OFR2 gives a neutral vacant Pt site (next to 5 Al and 3 Ni) in Al₃NiPt₂ [R3m] (supercell of 24 atoms) a DOS near EF (about ±0.4 eV) of 0.548 states/eV per atom.

HSE06 gives Pd2NiAu [P4/mmm] a magnetic moment per atom of 0.42 μB per atom.